| formula | space group | system | theory | remark | result |
|---|---|---|---|---|---|
| O_i near the a-Al2O3/a-InGaZnO4 interface | - | 2.3 Å into the amorphous Al2O3 from interface 1, bonded to 1 Al + 1 In + 1 O at charge +1, bonded to 2 Al + 1 In at charge -2 | HSE06 hybrid DFT | one site in one model; includes a wider rearrangement of the stack; not converged with the cell's size; this method missed its lab check; includes rebonding | 1D configuration coordinate offset ΔQ, charge states 0/-2 12.1 amu^½ Å |
| monoclinic ZnGaInO4 | P2/m | Ga-site Cr, with its cations ordered, net spin 2 μB at charge +1 and 3 μB at charge 0 | HSE06 hybrid DFT | - | mass-weighted lattice relaxation ΔQ between the +1 and 0 charge states 2.93 amu^½ Å; largest single-atom relaxation between charge states +1 and 0 0.19 angstrom |
| 4H-SiC | P63mc | As on Si's site next to a vacancy of C, on the hexagonal site of Si and the quasi-cubic site of C, net spin 1 μB at charge 0 and 0 μB at charge -1 | DD-r²SCAN | - | mass-weighted lattice relaxation ΔQ between the 0 and -1 charge states 2.39 amu^½ Å; largest single-atom relaxation between charge states 0 and -1 0.32 angstrom |
| m-HfO2 | - | Hf-site Nb, net spin 1 μB at charge 0 and 2 μB at charge -1 | r2SCAN meta-GGA | - | mass-weighted lattice relaxation ΔQ between the 0 and -1 charge states 1.43 amu^½ Å; largest single-atom relaxation between charge states 0 and -1 0.10 angstrom |